compound	space group	case	functional	remark	result
In4P2BiSb	P-4m2	-	PET-OMAD-S (machine-learned potential)	without LO-TO splitting	top zone-centre optical mode 284 1/cm
BeHgZnS3	Imm2	(100) in-plane biaxial strain of -0.75%	r²SCAN	-	volume 19.4 Å^3/atom
Sr2CuRuFe2Si4	C222	-	MACE-MPA-0 (machine-learned potential)	-	formation energy from the elements -0.41 eV atom⁻¹
LaRh2Zn3	P6/mmm	uniaxial [1-100] strain of -1%	HSE06	without LO-TO splitting	top zone-centre optical mode 235 1/cm
BaCo2Sb2	I4/mmm	-	r²SCAN	-	DOS near EF (about ±0.2 eV) 0.559 states/eV per atom; degree of spin polarisation around EF -1.49 %; arithmetic mean of the Voigt and Reuss shear moduli 32.35 GPa; Young's modulus (Voigt–Reuss–Hill average) 80.92 GPa; elastic constant C11 139.2 GPa; elastic constant C12 24.57 GPa
NaCd2GaO4	I-42m	-	r²SCAN+rVV10	doubtful: it relaxed to a cell whose proportions differ from the given one's by over 8%	theoretical band gap Eg 1.38 eV
SrAgZnGe2	I-4m2	-	PBEsol	-	bulk modulus B 68 GPa
Sr2SnI6	C2/m	-	r²SCAN+rVV10	-	min. optical phonon freq. at Γ (imag. as negative) 19.05 1/cm